First-principles data

- GaN, manganese–nitrogen defect pair (Mn_Ga–N_i), charge -1, spin 2, about Cs symmetry, nucleus: Mn with 5 N at 1.92 to 2.12 Å, part of the defect and with the most spin: r²SCAN on HSE06 geometries (remark: not checked against measurements) ⁵⁵Mn quadrupole coupling constant C_Q 29.8 MHz
- bixbyite O3Y2, manganese substituting for yttrium, charge +1, spin 3/2, on the Y site with 6 O at a mean 2.28 Å, about S6 symmetry, nucleus: Mn with 6 O at 1.99 to 2.00 Å, part of the defect and with the most spin: DD-PBE0 on HSE06 geometries (remark: not checked against measurements) ⁵⁵Mn quadrupole coupling constant C_Q 9.98 MHz